First-principles data

Q: What does r2SCAN give for Ba$_{2}$Hf$_{3}$O$_{9}$Sr (No. 65)?
A: The average electron effective mass is 0.49 m_0.

Q: What does PET-OMat-S (machine-learned potential) give for BiFeO$_{8}$Ta$_{2}$ (No. 8) (uniaxially strained by +1% along [010])?
A: The cell volume per atom is 13 A^3/atom.

Q: What does PBE0@PBE give for Sr2HfSnO6 (Fm-3m) (at 4 GPa)?
A: The calculated minimum direct energy gap is 6.493 eV.

Q: What does rVV10 give for GeHfN2 (R-3m)?
A: The min. optical phonon freq. at Γ (imag. as negative) is -150.9 1/cm.